Calculated properties

Q: What does SevenNet-l3i5 (machine-learned potential) give for Ti4Nb3MoN4 in I4mm (remark: doubtful: it relaxed to a cell whose proportions differ from the given one's by over 8%)?
A: The V/N is 12.7 A^3/atom.

Q: What does rev-vdW-DF2 give for LaHfAs2 in R-3m?
A: The mean density of states in a window of roughly ±0.2 eV centred on EF is 0.388 states/eV per atom and the average vF is 6.444 10⁵ m/s.

Q: What does GGA-PBEsol give for SnSi6C2Ge5 in R3m?
A: The minimum optical phonon frequency ω_min at the Γ point (imaginary modes negative) is 44.52 cm^-1.

Q: What does r²SCAN+rVV10 give for In2Al2N3P in Pmm2 (on the lattice of Ga2Al2N3P)?
A: The calculated direct gap Eg,dir is 0.460 eV.